nickel monosilicide (NiSi) in Pnma, random distribution of Ni on the Si sublattice, 24% of Si sites, equivalent to 12.0 per 100 total lattice sites | r²SCAN on PBEsol geometries (remark: the lattice partly rebuilt itself on relaxing; a cell changed shape, which a film might not allow) | approx. Ni share of PDOS(EF) 91 % | approx. Si share of PDOS(EF) 9 %